First-principles data

Q: What does PET-OMAD-S (machine-learned potential) give for Ga2AlP3 (Imm2)?
A: The atomic volume is 20.2 Å³ per atom.

Task: estimate the revPBE result for a neutral Al vacancy in InAl2P3 (Imm2) (30-atom cell, from the pure elements) (remark: doubtful: it includes the strain energy of another functional's geometry).
Answer: energy of formation 4.88 eV

Q: What does DFT-PBEsol give for CsRbCl<sub>2</sub> (No. 123) (remark: doubtful)?
A: The directional harmonic mean hole mass ⟨1/m<sub>h</sub>*⟩⁻¹ is 1.516 m0.

Task: estimate the PBE+D3 result for the (010) surface of Mg2CdZnO4 (Amm2) (16.0 Å film) (remark: doubtful: it includes the strain energy of another functional's geometry).
Answer: E<sub>surf</sub> 1.10 J/m²

Q: What does DFT-PBEsol give for a neutral F interstitial in rock-salt ScAs (Fm-3m) (32-atom cell)?
A: The max. displacement of host atoms is 0.262 Å.

Task: estimate the DFT-r2SCAN result for the (010) surface of InGaAlAs3 (Imm2) (8.2 Å film).
Answer: calculated band gap E<sub>g</sub> 1.27 eV

Q: What does PBE+D3(BJ) give for a 2D slab of Hf<sub>3</sub>S<sub>5</sub>Se (No. 146) (3 layers)?
A: The E<sub>vac</sub> − E<sub>VBM</sub> is 6.11 eV.

Q: What does SevenNet-0 (machine-learned potential) give for a neutral Al-on-Sb antisite (next to 1 Al and 3 Ga) in Ga2AlPSb2 (P3m1) (24-atom cell, from the pure elements)?
A: The energy of formation is 0.89 eV.

Task: estimate the vdW-DF-cx result for tetragonal palladium(II) fluoride (100) (12.0 Å film).
Answer: electron work function 6.72 eV

Task: estimate the DFT-PBEsol result for a substitutional vanadium impurity at the Mo site in HfMoN<sub>2</sub> (No. 187) (25% V).
Answer: electronic density of states near the Fermi level (within about 0.4 eV) 0.543 states/eV per atom

Q: What does DFT-PBEsol give for the (11-20) surface of CuPt-ordered InGaP2 (R3m) (4.0 Å film)?
A: The calculated band gap E<sub>g</sub> is 1.78 eV.
Experimentally, bulk Ga0.5In0.5P (CuPt-ordered, R3m) has a band gap of 1.85 eV (298 K, ordered alloy, smallest gap observed).

Q: What does DFT-PBEsol give for the (001) surface of TiCoSi (Pnma) (13.8 Å film)?
A: The electronic density of states near the Fermi level (within about 0.2 eV) is 1.045 states/eV per atom.

Q: What does DFT (LDA) give for a thin film exposing the (110) face of InSb (indium(III) antimonide) (about 9 Å thick, with N for the outermost Sb)?
A: The electron work function is 4.79 eV.

Q: What does DFT-r2SCAN give for SnGeSb<sub>2</sub>Te<sub>5</sub> (010) (No. 8) (9.3 Å film)?
A: The electron work function is 4.75 eV.

Task: estimate the RPBE result for the (100) surface of LaCuOSe (lanthanum copper oxyselenide) (No. 129) (8.0 Å film).
Answer: E<sub>vac</sub> − E<sub>VBM</sub> 3.36 eV

Task: estimate the DFT (LDA) result for a neutral Zn interstitial in CdZnO2 (P-4m2) (32-atom cell).
Answer: max. displacement of host atoms 0.214 Å

Q: What does DFT (LDA) give for HgSiN<sub>2</sub> (11-20) (No. 156) (9.4 Å film) (remark: doubtful: the cells may differ in a second way, such as a distortion that only some of them made, so their differences needn't come from the stated change)?
A: The E<sub>vac</sub> − E<sub>VBM</sub> is 5.00 eV.

Q: What does DFT-PBE give for the (010) surface of HfWO4 (Cmmm) (3.5 Å film)?
A: The electron work function is 4.64 eV.

Q: What does PET-OMat-S (machine-learned potential) give for NaYAgIn (No. 99)?
A: The ΔH<sub>f</sub> is -0.22 eV/atom.

Q: What does optB88-vdW give for the (001) surface of Fe2CoPd (Cmcm) (8.1 Å film)?
A: The electron work function is 4.64 eV.

Task: estimate the MACE-MPA-0+D3(BJ) (machine-learned potential) result for Sn<sub>3</sub>Se<sub>2</sub>S<sub>4</sub> (No. 2).
Answer: atomic volume 23.2 Å³ per atom

Task: estimate the DFT-PBE result for the (110) surface of NiO (Fm-3m) (4.5 Å film) (remark: not the ground state).
Answer: electron work function 4.67 eV
Experiment gives NiO (NaCl type, Fm-3m) a work function of 5.55 eV.

Task: estimate the MACE-MPA-0+D3(BJ) (machine-learned potential) result for SrPbZr2O6 (P4mm).
Answer: ΔH<sub>f</sub> -3.04 eV/atom

Q: What does DFT-PBEsol give for the (11-20) surface of 1H-CaAlSi (P-6m2) (8.4 Å film)?
A: The electron work function is 4.17 eV.

Task: estimate the PBE+D3(BJ) result for WMoS<sub>4</sub> (No. 8).
Answer: mean interlayer d-spacing 6.010 Å

Task: estimate the DFT-PBE result for monoclinic Cr<sub>3</sub>Se<sub>4</sub> (110) (10.5 Å film).
Answer: calculated band gap E<sub>g</sub> 0.00 eV

Task: estimate the DFT-PBEsol result for a neutral Sc vacancy in LaSc2S4I (P4/mmm) (32-atom cell, from the pure elements).
Answer: energy of formation 7.43 eV

Q: What does DFT-PBEsol give for L12 TiPt<sub>3</sub> (111) (No. 221) (4.5 Å film)?
A: The average nearest-neighbour interatomic distance is 2.572 Å, the geometric slab thickness excluding atomic radii is 2.301 Å and the shortest interatomic distance d<sub>min</sub> is 2.572 Å.

Q: What does HSEsol give for a 2D slab of beta-lead monoxide (3 layers)?
A: The conduction band minimum below the vacuum level is 2.34 eV.

Q: What does DFT-PBE give for the (110) surface of FeNi2 (I4/mmm) (5.3 Å film) (remark: doubtful)?
A: The spin polarization near E<sub>F</sub> is -70.24 %.

Q: What does DFT-r2SCAN give for a thin film exposing the (010) face of LaBO<sub>3</sub> (lanthanum borate) (about 8 Å thick, with Se for the outermost O)?
A: The conduction band minimum below the vacuum level is 3.39 eV.

Q: What does PBE0@PBE give for SnGeSi<sub>2</sub>O<sub>8</sub> (No. 5)?
A: The calculated band gap E<sub>g</sub> is 6.12 eV.